Calculated properties

When Mn3Co4Sn (space group No. 123) is calculated with r²SCAN, the cell volume per atom is 12.4 Å³ per atom.
We ran vdW-DF-cx on C4H9Cl2F3O3PTeSb (space group No. 14) and found that its calculated direct gap E_g,dir is 2.373 eV.
We ran r²SCAN on Ta2MoO8 (space group Cmm2) (+2.4% biaxial strain in the (100) plane, other dimensions held) and found that its avg. NN distance r_NN is 1.871 Å, its shortest O nearest-neighbour distance is 1.712 Å and its maximum distance from O to its first-shell neighbors is 2.285 Å.
When SmSF (space group No. 129) (at 4 GPa) is calculated with HSE06, the net magnetic moment μ is 1.67 Bohr magnetons per atom.
We ran rVV10 on CH6BF4N3 (space group No. 160) and found that its electron band mass is 0.81 m₀.
We ran SG4 on Ca6SnSiO2 (space group P4/mmm) and found that its C44 is 53.20 GPa, its ν_H is 0.175, its speed of sound (longitudinal, polycrystalline) is 6.277 km/s, its aggregate shear-wave velocity V_S is 3.941 km/s and its Debye temperature derived from elastic moduli is 467.0 K.
When SrCa2Cu9 (space group R-3m) (-2% biaxial strain in the (0001) plane) is calculated with EV93, the density of electronic states g(E) within roughly 0.4 eV on either side of the Fermi level is 0.453 states/eV per atom.
When Y4CoCuS2 (space group No. 38) (+3% biaxial strain in the (001) plane) is calculated with PBEsol, the density of electronic states g(E) within roughly 0.2 eV on either side of the Fermi level is 0.622 states/eV per atom, the E_strain is 19.54 meV/atom and the mean in-plane stress (negative in compression) is 4.893 GPa.